First-principles data

Calculations on an O atom (bonded to 2 In and 1 Ga; 3.81 Å from the defect) at an O vacancy holding two H (charge 0; as two H on metals; the missing O was bonded to 2 In, 1 Ga and 1 Zn; nearest metals Ga at 1.7 Å, Zn at 2.0 Å, In at 2.2 Å, In at 2.6 Å and Zn at 3.3 Å) in melt-quenched amorphous InGaZnO₄ (quench rate 3 K/ps) with DFT-r2SCAN (remark: not checked against measurements; a learned potential made the glass; with the core hole its sign may differ) yield an initial-state O 1s binding-energy shift (relative to its element's mean in the defect-free film) of -0.02 eV and an initial-state O 1s binding-energy shift (relative to the same atom without the defect) of 0.14 eV. Calculations on a Zn atom (bonded to 5 O; 2.63 Å from the defect) at interstitial H (charge -1; as H on metal; nearest metals Zn at 1.6 Å, Zn at 1.7 Å, Zn at 2.4 Å, Zn at 2.6 Å and Zn at 3.1 Å) in indium zinc oxide (amorphous, 1 In per 5 Zn) with HSE06 on r2SCAN geometries (remark: such values missed their lab check; a learned potential made the glass; usually not the lowest form at this charge) yield a quadrupole coupling C_Q of ⁶⁷Zn of 25.8 MHz. With dielectric-dependent range-separated hybrid r2SCAN, we obtain for a vacancy on an inner site of N in free-standing monolayer MoSi2N4 a most stable charge with Fermi level in mid gap of 0.00 e, a highest stable charge of 1 e and a lowest stable charge of -1 e. Calculations on butanethiol adsorbed on α-cristobalite SiO2(101) with 4.9 Cl per nm² (1.63 nm² cell, gas at 10 Pa) with transition-state theory on ωB97M-V//r2SCAN+rVV10 (remark: not checked against measurements) yield a log10 of the equilibrium fractional coverage by the intact molecule, ignoring reactions (250 °C) of -8.9. With LAK on r2SCAN geometries, we obtain for a Ga atom (neighbours O at 1.83, 1.84 and 1.97 Å; nearest metal Zn at 2.70 Å; 1.96 Å from the defect) with the most spin in its sphere at an O vacancy (charge +1; the missing O was bonded to 3 Ga; nearest metals Ga at 1.5 Å, Ga at 2.0 Å, Ga at 2.9 Å, Zn at 3.4 Å and Ga at 3.5 Å) in gallium zinc oxide (amorphous, 2 Ga per 1 Zn) (remark: a learned potential made the glass; this form is never the stable one in HSE06) a net s spin on the atom (in its PAW sphere) of 0.057 electrons, a net p spin on the atom (in its PAW sphere) of 0.088 electrons and a net d spin on the atom (in its PAW sphere) of 0.011 electrons. With r2SCAN+rVV10, we obtain for zinc-blende AlN doped with 12.5% Zn on the cation sublattice and compensated by 4.17% vacancies on the N sublattice (stress-free, one quasi-random Al42Zn6N46 cell) an effective coordination number of Al of 3.9, a mean bond length of Al of 1.884 Å, an effective coordination number of Zn of 3.3, a mean bond length of Zn of 1.970 Å, an effective coordination number of N of 3.9 and a mean bond length of N of 1.892 Å. With HSE06 on r2SCAN+rVV10 geometries, we obtain for a 5-layer stack of MoS2 in AbA BcB CbC BcB CaC stacking (sites lettered from the bottom, anions in capitals) (remark: not checked against measurements) a conduction band minimum relative to the vacuum above (at K) of -4.316 eV, a share of the conduction band minimum on layer 1 from the bottom of 100 %, a share of the conduction band minimum on layer 2 from the bottom of 0.00 %, a share of the conduction band minimum on layer 3 from the bottom of 0.00 %, a share of the conduction band minimum on layer 4 from the bottom of 0.00 % and a share of the conduction band minimum on layer 5 from the bottom of 0.00 %. With RPBE on r2SCAN geometries, we obtain for Co on Ti's site at the stacking fault on (001) in TiSi2 (space group Fddd) (with a shift of 1/4[110], axes b < a < c) (remark: not checked against measurements) a segregation energy (on the site nearest the fault plane, negative if bound) of -0.102 eV and a segregation energy (on the lowest site near the fault, negative if bound) of -0.136 eV. Calculations on gaseous AlCl2(OPh) (name: dichloro(phenoxo)aluminium) with ωB97X-D3(BJ) yield a zero-point energy of 2.710 eV. With r2SCAN-D4//ωB97X-D3(BJ), we obtain for the gas-phase dissociation Sn(OH)(acac) → Sn(OH) + acac (acac: acetylacetonato) (remark: not checked against measurements) a bond dissociation energy at 0 K of 3.89 eV. Calculations on As incorporated on the Ge sublattice in rutile GeO₂ (charge +1, no free-carrier scattering, 1e20 defects/cm³) with r2SCAN + T-matrix and Boltzmann transport (remark: this method missed its lab check on dopants that give free carriers; the defect's scattering is probably a little low; the change in the bonds probably reaches beyond the atoms calculated) yield a mean phonon-defect scattering rate (1.5 THz) of 0.036 ns⁻¹, a mean phonon-defect scattering rate (2 THz) of 0.12 ns⁻¹, a mean phonon-defect scattering rate (3 THz) of 0.76 ns⁻¹, a mean phonon-defect scattering rate (4 THz) of 3.4 ns⁻¹, a mean phonon-defect scattering rate (6 THz) of 18 ns⁻¹ and a mean phonon-defect scattering rate (8 THz) of 23 ns⁻¹. With RPBE//r2SCAN+rVV10, we obtain for the reaction O(surface) + Cl2(g) → 2 Cl(surface) + 1/2 O2(g) on initially bare NiO(100), after replacing 5.8 O per nm² by 2 Cl each (1.38 nm² cell) (remark: not checked against measurements; a rebuilt layer, which a real surface needn't reach) a mean reaction energy (from zero up to this coverage) of -0.57 eV.